DFT results

amorphous SiO2 film surface with an areal OH density of 4.1/nm², reaction O-H* + Ru(EtCp)(NC4H4) → O-Ru(NC4H4)* + EtCpH (Ru(EtCp)(NC4H4) = (ethylcyclopentadienyl)(pyrrolyl)ruthenium), lateral cell area: 1.45 nm² / HSE06-D3(BJ)//r2SCAN+rVV10 (remark: r2SCAN+rVV10 missed its lab check on barriers; a lower path may exist; one patch of a glass that a learned potential made; the reference surface relaxed to a lower form; the slab has a lower form) / transition-state energy (relative to the separated reactants) 0.52 eV